orthorhombic Rh5Pt4Zn in Pmmm, orthorhombic
functional: r2SCAN
interband ε2 at 3 eV: 13
interband ε2 at 5 eV: 4.7

cubic RuPdAl2 in Fm-3m, cubic
functional: r2SCAN
absorption cross section per unit volume of a small sphere in water from 400 to 700 nm: 20 μm²/μm³
absorption cross section per unit volume of a small sphere in water from 700 to 1350 nm: 6.9 μm²/μm³

monoclinic CaMg5Au6 in P2/m, monoclinic
functional: r2SCAN
absorption cross section per unit volume of a small sphere in water from 400 to 700 nm: 11 μm²/μm³
absorption cross section per unit volume of a small sphere in water from 700 to 1350 nm: 1.9 μm²/μm³

rhombohedral Mg4Rh3Au in R-3m, rhombohedral
functional: r2SCAN
width of the energy range where the principal components of Re ε differ in sign: 0.00 eV
avg. Im ε_inter for λ from 800 to 2500 nm: 25

monoclinic K2YHfS4 in P2/m, monoclinic
functional: r2SCAN
intensity reflection coefficient at 450 nm: 17 %
intensity reflection coefficient at 550 nm: 14 %
intensity reflection coefficient at 633 nm: 11 %
intensity reflection coefficient at 650 nm: 10 %

monoclinic LaZnInTe3 in P2_1/m, monoclinic
functional: r²SCAN+rVV10
electric field gradient (EFG) Vzz at lanthanum nuclei: 2.88 ×10²¹ V/m²
EFG asymmetry parameter η at the La site: 0.40
La quadrupolar coupling magnitude: 14.3 MHz
highest La NQR frequency: 3.02 MHz
electric field gradient (EFG) Vzz at zinc nuclei: -0.55 ×10²¹ V/m²
EFG asymmetry parameter η at the Zn site: 0.78

hexagonal SrLa2Rh in P6_3/mmc, hexagonal
functional: r2SCAN
interband ε2 at 3 eV: 9.4
interband ε2 at 5 eV: 4.7

C14H14Br2O2Se in P-1
functional: r²SCAN+rVV10
average C Bader charge: 0.10 e
average H Bader charge: 0.07 e
average O Bader charge: -1.16 e
average Se Bader charge: 0.80 e
average Br Bader charge: -0.43 e

tetragonal LaRhH2 in P4/mmm, tetragonal
functional: r2SCAN
intensity reflection coefficient at 450 nm: 37 %
intensity reflection coefficient at 550 nm: 39 %
intensity reflection coefficient at 633 nm: 46 %
intensity reflection coefficient at 650 nm: 46 %

monoclinic Ca2FeNb2O8 in C2/c, monoclinic
functional: r²SCAN+U
valence band edge splitting ΔEv between spin channels: 1.03 eV
width of the fully spin-polarized energy window above the CBM: 0.13 eV

monoclinic NaCrP2O7 in P2_1/c, monoclinic
functional: r²SCAN+U shifted to the HSE06 gap
principal refractive index at 589 nm (4° from a): 1.67
index of refraction for b-polarized light (589 nm): 1.70
refractive index at 589 nm nearly normal to the ab plane: 1.71

tetragonal SrCaRh2Si2 in P4mm, tetragonal
functional: r2SCAN
intensity reflection coefficient at 450 nm: 33 %
intensity reflection coefficient at 550 nm: 47 %
intensity reflection coefficient at 633 nm: 52 %
intensity reflection coefficient at 650 nm: 52 %

La2Pt4InGa3 in P-4m2
functional: r2SCAN
unscreened Drude plasma frequency ħω_p: 4.46 eV
smallest eigenvalue of the unscreened plasma frequency tensor: 2.85 eV
first (lowest) plasmon energy: 12.90 eV
localized surface plasmon resonance quality factor −ε1/ε2 at 633 nm: 0.28
solar absorptance αs (opaque): 38 %
light transmittance τv of a 10 nm layer: 36 %

rhombohedral Sc3ZrNi4 in R-3m, rhombohedral
functional: r2SCAN
avg. Im ε_inter for λ from 800 to 2500 nm: 16

Y3SiTe2 in C2/c
functional: r²SCAN+rVV10
plasma frequency: 3.37 eV
Fermi-surface rms average of vF: 6.16 ×10⁵ m/s
figure of merit ρ0λ: 27.9 ×10⁻¹⁶ Ω m²
minimum unscreened plasma frequency: 3.04 eV
ωp,max: 3.65 eV
resistivity scaling figure of merit ρλ for the best axis: 23.6 ×10⁻¹⁶ Ω m²

trigonal TlBiMnF6 in P-31c, trigonal
functional: HSE06
theoretical smallest direct gap: 4.79 eV
theoretical Eg^SOC: 3.96 eV

cubic Ba4ZnNb3O12 in Im-3m, cubic
functional: r2SCAN
Ba 5d contribution to N(EF) in states per eV per Ba atom: 0.045
Zn 3d contribution to N(EF) in states per eV per Zn atom: 0.007
Nb 4d contribution to N(EF) in states per eV per Nb atom: 1.22
O 2p contribution to N(EF) in states per eV per O atom: 0.083

La3Rh2Au4 in C2/m
functional: r2SCAN
enthalpy of formation: -0.74 eV/atom

orthorhombic Sc6Ag2Al in Immm, orthorhombic
functional: r2SCAN
smallest silver–silver separation d_min: 2.64 Å
shortest Sc–Ag distance: 2.69 Å
shortest Sc–Al distance: 2.94 Å

monoclinic MgZr3Ti in C2/m, monoclinic
functional: r2SCAN
absorption cross section per unit volume of a small sphere in water from 400 to 700 nm: 13 μm²/μm³
absorption cross section per unit volume of a small sphere in water from 700 to 1350 nm: 3.8 μm²/μm³

monoclinic Y2AgP2O in C2/m, monoclinic
functional: HSE06
theoretical E_gap: 0.34 eV

La2ScSnO in P4/mmm
functional: r2SCAN
Sc quadrupolar coupling magnitude: 33.1 MHz
highest Sc NQR frequency: 7.09 MHz
electric field gradient (EFG) Vzz at tin nuclei: -9.72 ×10²¹ V/m²
EFG asymmetry parameter η at the Sn site: 0.00
electric field gradient (EFG) Vzz at oxygen nuclei: -1.15 ×10²¹ V/m²
EFG asymmetry parameter η at the O site: 0.00

monoclinic Cs3CeY2Se6 in C2/m, monoclinic
functional: r²SCAN+rVV10
average Cs Bader charge: 0.77 e
average Ce Bader charge: 1.82 e
average Y Bader charge: 1.98 e
average Se Bader charge: -1.35 e

monoclinic Rb2PuO2Cl4 in C2/m, monoclinic
functional: r²SCAN+rVV10 shifted to the HSE06 gap
photon energy hν at the 1 per micron onset of direct absorption: 2.89 eV
theoretical onset energy in excess of the band gap Eg: 0.14 eV
photon energy hν at the 10 per micron onset of direct absorption: 3.60 eV
direct absorption coefficient at 589 nm: 0.00 per μm
maximum theoretical PV efficiency for a 0.5-micrometer-thick absorber (direct absorption only): 4.1 %